Simulation summary

1. Gd2CoAl4Ge2(100) surface [I4/mmm], 8.2 Å thick: GGA-PBEsol net moment 1.6 μB per atom
2. CrRh(110) surface [P4/mmm], 9.2 Å thick: DFT-LDA (remark: doubtful) net moment 0.6 μB per atom
3. MoFe4 [I4/m]: GGA-PBEsol net moment 1.6 μB per atom
4. Cr2Fe5(101) surface [I4/mmm], 8.4 Å thick: v2-sregTM (remark: doubtful) net moment 2.0 μB per atom
5. V2Se3(100) surface [P-1], 12.3 Å thick: HSEsol (remark: not the ground state) net moment 0.8 μB per atom
6. plutonium(III) bromide [P63/m]: PBEsol+SOC net moment 1.2 μB per atom
7. K2MnCl4Br2(101) surface [I4/mmm], 5.7 Å thick: r²SCAN net moment 0.3 μB per atom
8. La3Co3Sb(0001) surface [P63/m], 10.6 Å thick: GGA-PBEsol net moment 0.0 μB per atom
9. Y2NiF8 [C2/m]: r²SCAN net moment 0.2 μB per atom
10. Fe3Pt(100) surface [I4/mmm], 5.5 Å thick: HISS (remark: doubtful: the run may have ended in a false, metastable or unconverged electronic or spin state) net moment 2.6 μB per atom
11. Cu2Co2Cl6IBr [P1]: GGA-PBEsol net moment 0.7 μB per atom
12. IrRhCo2 [I-4m2]: MGGAC net moment 1.2 μB per atom